Calculated properties

TiCoNiZn (I-4m2) was studied in r2SCAN, where its volume equals 12.0 Å³/atom.

CoAl5 (P-3m1) was studied in HSE06 (remark: doubtful: it includes the strain energy of another functional's geometry), where its formation energy equals -0.07 eV/atom.